DFT results

tetragonal CaGa4 (space group I4/mmm, tetragonal) / BEEF-vdW / D(E) averaged from about 0.4 eV below to about 0.4 eV above EF: 0.253 states/eV per atom
cubic HfRhPdSn(110) slab (space group F-43m, cubic), 6.9 Å thick film / r2SCAN+SOC / vacuum work function: 4.17 eV